DFT results

the TaC/1.8 nm HfO2/0.7 nm SiO2 gate stack (cap plane: 1 Ti, O plane: 2 N) was studied in Tsu-Esaki tunnelling with the PBEsol/HSE06 barrier and PBEsol band mass, where its log10 of the gate leakage current density equals -4.06 A/cm².

KSi3P3 (Cmc21) (no spin) was studied in r2SCAN+rVV10, where its enthalpy of formation equals -0.36 eV/atom.